Simulation summary

| crystal | symmetry | theory | real part of the dielectric constant at a wavelength of 633 nm | absorptive part ε_2 of the complex permittivity for 633 nm light |
|---|---|---|---|---|
| Pd5Cu6Au | Immm | r²SCAN | -9.6 | 19 |
| CaFe2Al2B | P4/mmm, tetragonal | r²SCAN | 2.6 | 13 |
| MnGa4 | Im-3m | r²SCAN | 19 | 14 |
| Ca3Rh9Sn3Si2 | P-62m, hexagonal | r²SCAN | 1.1 | 19 |
| Hf2Ir2Al | Immm | r²SCAN | -1.9 | 13 |
| RhTe2 (rhodium ditelluride) | C2/m, monoclinic | r²SCAN | 12 | 25 |
| La7Zn3 | C2/m, monoclinic | r²SCAN | -13 | 26 |
| La2Pd3PtAs4 | P-4m2 | r²SCAN | 2.7 | 13 |
| BaBr3 | P21/m, monoclinic | r2SCAN+rVV10 | -0.04 | 0.29 |
| Ti2Fe3Zn | P63/mmc | r²SCAN | -0.91 | 26 |
| Ca3Pd4Ga2 | C2/m, monoclinic | r²SCAN | -6.6 | 7.4 |
| ErAl2Ge2 | P-3m1, trigonal | r²SCAN | 6.8 | 15 |
| Sc4AgZnAl2 | R-3m, rhombohedral | r²SCAN | -0.90 | 19 |
| Ti2Pd2In | P4/mbm | r²SCAN | -2.9 | 27 |
| Ba2Pd4AuGa3 | P-4m2 | r²SCAN | -6.1 | 13 |
| HfCo7 | P4/mmm, tetragonal | r²SCAN | -4.1 | 30 |